{"formula": "MnCl2 surface with (10-14) orientation", "case": "reaction Mn* + 2 Cl* + 2 NH3(g) → Mn vacancy + MnCl2(NH3)2(g) at a top Mn atom (originally bonded to 5 Cl), 1.58 nm² cell", "xc": "rev-vdW-DF2//r2SCAN+rVV10", "remark": "not checked against measurements", "overall reaction energy per atom removed [eV]": 0.50}
{"formula": "α-Al2O3 (0001), clean surface", "case": "reaction Al* + 3 Hdmae(g) → Al vacancy holding 3 H + Al(dmae)3(g) (dmae = 2-dimethylaminoethoxide) at a top Al atom (originally bonded to 3 O), 1.37 nm² cell", "xc": "HSE06-D3(BJ)//r2SCAN+rVV10", "remark": "r2SCAN+rVV10 missed its lab check on which materials etch", "overall reaction energy per atom removed [eV]": -1.85}
{"formula": "surface-fluorinated monoclinic ZrO2(-111) (F coverage: 18.0 atoms/nm²)", "case": "reaction Zr* + 4 F* + 2 HCl(g) → Zr vacancy + ZrF2Cl2(g) + 2 HF(g) at a top Zr atom (originally bonded to already come out onto the surface, 6.4 Å from its site, and has 6 F), in a rebuilt form of the surface, 1.33 nm² cell", "xc": "ωB97M-V//r2SCAN+rVV10", "remark": "r2SCAN+rVV10 missed its lab check on which materials etch; the surface has many rebuilt forms, and lower ones may exist; the surface is metastable, as it has a lower form", "overall reaction energy per atom removed [eV]": 2.97}
{"formula": "LaF3 surface with (0001) orientation", "case": "reaction La* + 3 F* + CH3OH(g) → La vacancy + LaF2(OCH3)(g) + HF(g) at a top La atom (originally bonded to 9 F), 1.33 nm² cell", "xc": "HSE06-D3(BJ)//r2SCAN+rVV10", "remark": "r2SCAN+rVV10 missed its lab check on which materials etch", "overall reaction energy per atom removed [eV]": 6.47}
{"formula": "AlOF in amorphous form", "case": "reaction Al* + 3 F* + 2 Al(CH3)3(g) → Al vacancy + 3 AlF(CH3)2(g) at a top Al atom (originally bonded to 4 F and 2 O), in a rebuilt form of the surface, 1.39 nm² cell", "xc": "ωB97M-V//r2SCAN+rVV10", "remark": "r2SCAN+rVV10 missed its lab check on which materials etch; one site of one small amorphous model", "overall reaction energy per atom removed [eV]": 4.84}
{"formula": "F-terminated bixbyite In2O3(111) (3.4 F nm⁻²)", "case": "reaction In* + 3 F* + SiBr4(g) → In vacancy + InF2Br(g) + SiFBr3(g) at a top In atom (originally bonded to 3 O and 3 F), 1.78 nm² cell", "xc": "RPBE//r2SCAN+rVV10", "remark": "r2SCAN+rVV10 missed its lab check on which materials etch", "overall reaction energy per atom removed [eV]": 2.59}
{"formula": "(01-12) face of α-AlF3 after addition of one AlF3 formula unit", "case": "reaction Al* + 3 F* + HNMe2(g) → AlF2(NMe2)(g) + HF(g) at the added Al atom (originally bonded to 5 F), 1.92 nm² cell", "xc": "HSE06-D3(BJ)//r2SCAN+rVV10", "remark": "r2SCAN+rVV10 missed its lab check on which materials etch", "overall reaction energy per atom removed [eV]": 4.02}
{"formula": "YF3 surface with (010) orientation", "case": "reaction Y* + 3 F* + TMEDA(g) → Y vacancy + YF3(TMEDA)(g) (TMEDA = tetramethylethylenediamine) at a top Y atom (originally bonded to 8 F), 1.66 nm² cell", "xc": "rev-vdW-DF2//r2SCAN+rVV10", "remark": "not checked against measurements", "overall reaction energy per atom removed [eV]": 3.46}
{"formula": "NiF2 surface with (110) orientation", "case": "reaction Ni* + 2 F* + Hhfac(g) → Ni vacancy + NiF(hfac)(g) + HF(g) at a top Ni atom (originally bonded to 5 F), 1.20 nm² cell", "xc": "ωB97M-V//r2SCAN+rVV10", "remark": "r2SCAN+rVV10 missed its lab check on which materials etch", "overall reaction energy per atom removed [eV]": 4.85}
{"formula": "periodic bulk crystal of ZrF4", "sg": "C2/c", "case": "etch reaction ZrF4(s) + 2 CH4(g) → ZrF2(CH3)2(g) + 2 HF(g)", "xc": "rev-vdW-DF2//r2SCAN+rVV10", "remark": "only r2SCAN+rVV10 has a lab check's verdict", "overall reaction energy per atom removed [eV]": 6.66}
{"formula": "periodic bulk crystal of ScF3", "sg": "Pm-3m", "case": "etch reaction ScF3(s) + 3 HBr(g) → ScBr3(g) + 3 HF(g)", "xc": "RPBE//r2SCAN+rVV10", "remark": "only r2SCAN+rVV10 has a lab check's verdict", "overall reaction energy per atom removed [eV]": 2.92}
{"formula": "clean Y2O3(111) slab with the bixbyite structure", "case": "reaction Y* + 3 HCl(g) + NH3(g) → Y vacancy holding 3 H + YCl3(NH3)(g) at a top Y atom (originally bonded to 5 O), 1.94 nm² cell", "xc": "rev-vdW-DF2//r2SCAN+rVV10", "remark": "not checked against measurements", "overall reaction energy per atom removed [eV]": -1.54}
{"formula": "periodic bulk crystal of SrF2", "sg": "Fm-3m", "case": "etch reaction SrF2(s) + CH3OH(g) → SrF(OCH3)(g) + HF(g)", "xc": "r2SCAN+rVV10", "overall reaction energy per atom removed [eV]": 5.35}
{"formula": "ZrF4 in amorphous form", "case": "reaction Zr* + 4 F* + 2 Hacac(g) → Zr vacancy + ZrF2(acac)2(g) + 2 HF(g) at a top Zr atom (originally bonded to 6 F), 1.39 nm² cell", "xc": "r2SCAN+rVV10", "remark": "this method missed its lab check on which materials etch; one site of one small amorphous model", "overall reaction energy per atom removed [eV]": 2.54}
{"formula": "periodic bulk crystal of MgCl2", "sg": "R-3m", "case": "etch reaction MgCl2(s) + HNMe2(g) → MgCl(NMe2)(g) + HCl(g)", "xc": "rev-vdW-DF2//r2SCAN+rVV10", "remark": "only r2SCAN+rVV10 has a lab check's verdict", "overall reaction energy per atom removed [eV]": 3.93}
{"formula": "β-Ga2O3(010) slab with a fluorinated surface holding 11.6 F per nm²", "case": "reaction Ga* + 3 F* + 3 Si(CH3)3(OCH3)(g) → Ga vacancy + Ga(OCH3)3(g) + 3 SiF(CH3)3(g) at a top Ga atom (originally bonded to 3 F and 2 O), 1.37 nm² cell", "xc": "RPBE//r2SCAN+rVV10", "remark": "r2SCAN+rVV10 missed its lab check on which materials etch; the surface is metastable, as it has a lower form", "overall reaction energy per atom removed [eV]": 1.34}